DFT results

SnO₂ (P42/mnm) at a substitutional Br doping level of 5.7×10²⁰/cm³ (1.04% of O positions), periodic array of neutral dopants, at the undoped r2SCAN lattice, site symmetry mm2 by r2SCAN (remark: not checked against measurements; another form is close in energy, and other methods may prefer it) → relative change in lattice parameter c on relaxing the cell 0.373 %, relative linear expansion perpendicular to c expected on cell optimization 0.482 %, relative change in lattice parameter per unit dopant concentration 7.75 Å³, calculated bandgap shift caused solely by the dopants' lattice strain -0.152 eV
4H-SiC (space group P6₃mc) with 1.56% of the C atoms replaced by Te (7.6×10²⁰ cm⁻³), periodic array of neutral dopants, site beside 4 Si (hexagonal), at the undoped r2SCAN lattice, site symmetry m by r2SCAN (remark: not checked against measurements; another form is close in energy, and other methods may prefer it) → relative change in lattice parameter c on relaxing the cell 0.537 %, relative linear expansion perpendicular to c expected on cell optimization 0.557 %, relative change in lattice parameter per unit dopant concentration 7.29 Å³, calculated bandgap shift caused solely by the dopants' lattice strain 0.002 eV
SnO2 (P42/mnm) with S on 1.04% of the O sites (5.7×10²⁰ cm⁻³), periodic array of neutral dopants, at the undoped r2SCAN lattice, site symmetry m by r2SCAN (remark: not checked against measurements; another form is close in energy, and other methods may prefer it) → relative change in lattice parameter c on relaxing the cell 0.175 %, relative linear expansion perpendicular to c expected on cell optimization 0.286 %, relative change in lattice parameter per unit dopant concentration 4.34 Å³, calculated bandgap shift caused solely by the dopants' lattice strain -0.084 eV
4H-SiC (space group P6₃mc) with 1.56% of the C atoms replaced by Se (7.6×10²⁰ cm⁻³), periodic array of neutral dopants, site beside 4 Si (hexagonal), at the undoped r2SCAN lattice, site symmetry m by r2SCAN (remark: not checked against measurements; another form is close in energy, and other methods may prefer it) → relative change in lattice parameter c on relaxing the cell 0.361 %, relative linear expansion perpendicular to c expected on cell optimization 0.385 %, relative change in lattice parameter per unit dopant concentration 4.99 Å³, calculated bandgap shift caused solely by the dopants' lattice strain 0.002 eV